First-principles data

Na on BAs(110) was studied in DFT-r2SCAN, where its specific interfacial energy equals -0.14 J/m2. Within DFT-r2SCAN, a Zr<sub>3</sub>In/GaN (000-1) Schottky junction is found to have a specific interfacial energy of -0.07 J/m2. Within DFT-r2SCAN, a LaSn<sub>3</sub>/InAlAs<sub>2</sub> (001) Schottky junction is found to have a specific interfacial energy of 0.14 J/m2. a NiZn/6H-SiC (000-1) Schottky junction was studied in DFT-r2SCAN, where its specific interfacial energy equals 1.32 J/m2. Within DFT-r2SCAN, an IrSi/GaSb (100) Schottky junction is found to have a specific interfacial energy of 1.06 J/m2. a Cr<sub>3</sub>Si/CdSe (0001) Schottky junction was studied in DFT-r2SCAN, where its specific interfacial energy equals 1.62 J/m2. Within DFT-r2SCAN, Mo2N on Ga2AsSb(001) is found to have a specific interfacial energy of 0.69 J/m2. Within DFT-r2SCAN, a WSi<sub>2</sub>/Si (111) Schottky junction, with Ca segregation is found to have a specific interfacial energy of 1.42 J/m2. Within DFT-r2SCAN, Cr3Si on InGaP2(110) is found to have a specific interfacial energy of 1.67 J/m2. a Pt/ZnS (110) Schottky junction was studied in DFT-r2SCAN, where its specific interfacial energy equals 1.00 J/m2. Within DFT-r2SCAN, a Gd<sub>3</sub>Si<sub>5</sub>/Si (100) Schottky junction, with C segregation is found to have a specific interfacial energy of 1.16 J/m2. a Hf<sub>3</sub>Si<sub>2</sub>/InP (110) Schottky junction was studied in DFT-r2SCAN, where its specific interfacial energy equals 0.46 J/m2. Within DFT-r2SCAN, a Ti<sub>2</sub>Cu<sub>3</sub>/InAlAs<sub>2</sub> (001) Schottky junction is found to have a specific interfacial energy of -0.23 J/m2. Within DFT-r2SCAN, a Zr<sub>5</sub>Si<sub>3</sub>/Si (100) Schottky junction, with Ga segregation is found to have a specific interfacial energy of 0.85 J/m2. Within DFT-r2SCAN, a ScAs/CdZnTe<sub>2</sub> (001) Schottky junction is found to have a specific interfacial energy of 0.23 J/m2. an Au<sub>3</sub>Zn/AlGaN<sub>2</sub> (000-1) Schottky junction was studied in DFT-r2SCAN, where its specific interfacial energy equals 1.36 J/m2.